DFT results

Compound; Symmetry; Case; Functional; Result; lab value
rhombohedral LiMnSe2; R3m, no. 160; -; DFT (r2SCAN); calculated VBM–CBM gap 0.00 eV; -
B1 indium mononitride; -; compare: structure; RPBE; RPBE band gap 0.00 eV; InN (phase not stated): band gap = 0.7 eV (approximate, revised value)
monoclinic CoCs4NiP4; C2/m, no. 12; -; r²SCAN+rVV10; "largest site-resolved magnetic moment 1.07 Bohr magnetons; magnetization 0.00 T; E(lowest non-FM order) − E(FM) -19 meV per magnetic atom"; -
cubic quicksilver (Hg); Pm-3m, no. 221; -; DFT (r2SCAN); "density ρ 12.25 g/cm^3; cohesive energy 0.46 eV/atom; electronic density of states at the Fermi level N(E_F) 0.297 per eV per atom"; "Hg (rhombohedral A10, R-3m): density = 14.193 g/cm³ (234 K); Hg (solid, R-3m): cohesive energy = 15.4 kcal/mol (heat of sublimation)"